Computed values

* pristine TiN(100), bis(cyclopentadienyl)cobalt adsorbed, 1.16 nm² cell: r2SCAN+rVV10 d_min(C_molecule–Ti_surface) 2.74 Å, maximum fractional increase in the molecule's Co-C bond length upon adsorption 4 %, sum of the Bader net atomic charges over the adsorbed molecule -0.26 e
* monoclinic HfO2(001) (aminated, bridging NH2: 3.8 nm⁻², bridging OH: 3.8 nm⁻²), reaction N-H* + Hf(NMe2)4 → N-Hf(NMe2)3* + HNMe2 (Hf(NMe2)4 = tetrakis(dimethylamido)hafnium), 1.06 nm² cell: rev-vdW-DF2//r2SCAN+rVV10 (remark: r2SCAN+rVV10 missed its lab check on barriers; crowded by its periodic images; the slab has a lower form) activation barrier from the adsorbed state 0.55 eV
* α-cristobalite SiO2(101) surface with 4.9 Si-H groups per nm², reaction Si-H* + RuO4 → Si-(RuO4·H)*, 1.63 nm² cell: r2SCAN+rVV10 (remark: this method missed its lab check on barriers) transition-state energy relative to the separated reactants 0.12 eV
* clean tungsten (110) surface, H2 adsorbed on a full inhibitor layer of methanethiol (bound by MeSH → CH3S* + ½ H2; 8.1 per nm²), 1.48 nm² cell: r2SCAN+rVV10 (remark: this method missed its lab check on layers' densities and losses) adsorption energy for molecular (undissociated) adsorption, negative if favorable -0.06 eV
* Ru(0001), with a quarter layer of O in hcp hollows (2×2), MoO2Cl2 adsorbed on a full inhibitor layer of (dimethylamino)trimethylsilane (bound by SiMe3(NMe2) → SiC3H9* + C2H6N*; 1.1 per nm²), 1.76 nm² cell: optB88-vdW//r2SCAN+rVV10 (remark: not checked against measurements; the inhibitors move aside, over an unknown barrier) adsorption energy for molecular (undissociated) adsorption, negative if favorable -1.35 eV